Calculated properties

| crystal | space group | system | method | remark | result |
|---|---|---|---|---|---|
| TiCo2Al | Imm2 | (100) surface, 9.2 Å film | HSE06 | doubtful: a missing or small moment may come from starting with too little spin, or none | electronic density of states near the Fermi level (within about 0.2 eV) 0.456 states/eV per atom |
| trigonal ZrNb2MoN4 | P3m1 | (11-20)-oriented surface, 7.5 Å film | r²SCAN | - | surface energy γ 2.2 J m⁻² |